DFT results

NPbTi2 (R-3m) | PBEsol+DMFT | maximum long-time d-shell magnetic moment in the paramagnetic phase 0.132 μ_B | largest unscreened (instantaneous) d-shell local moment 1.572 μ_B | quasiparticle mass renormalisation 1.206
Co3Ni (P4/mmm) | PBEsol+DMFT | maximum long-time d-shell magnetic moment in the paramagnetic phase 0.787 μ_B | largest unscreened (instantaneous) d-shell local moment 1.612 μ_B | quasiparticle mass renormalisation 2.170
Co4FeSi (C2/m), constrained to the FeCo4Ga lattice | PBEsol+DMFT | maximum long-time d-shell magnetic moment in the paramagnetic phase 2.365 μ_B | largest unscreened (instantaneous) d-shell local moment 2.645 μ_B
Zr2NbCo2 (Immm) | PBEsol+DMFT | maximum long-time d-shell magnetic moment in the paramagnetic phase 0.074 μ_B | largest unscreened (instantaneous) d-shell local moment 1.742 μ_B | quasiparticle mass renormalisation 1.128
Fe6AlGe (P4/mmm) | PBEsol+DMFT | maximum long-time d-shell magnetic moment in the paramagnetic phase 1.707 μ_B | largest unscreened (instantaneous) d-shell local moment 2.287 μ_B
La2LiMgRu2Si4 (C222), (001) biaxial strain, ε = -1.5% | PBEsol+DMFT | maximum long-time d-shell magnetic moment in the paramagnetic phase 0.164 μ_B | largest unscreened (instantaneous) d-shell local moment 1.470 μ_B | quasiparticle mass renormalisation 1.105
vanadium(IV) oxide(R), under +1.5% shear between [001] and [100] | PBEsol+DMFT | maximum long-time d-shell magnetic moment in the paramagnetic phase 0.653 μ_B | largest unscreened (instantaneous) d-shell local moment 1.573 μ_B | quasiparticle mass renormalisation 2.026
Al5WCo4 (P4/mmm) | PBEsol+DMFT | maximum long-time d-shell magnetic moment in the paramagnetic phase 0.231 μ_B | largest unscreened (instantaneous) d-shell local moment 1.319 μ_B | quasiparticle mass renormalisation 1.388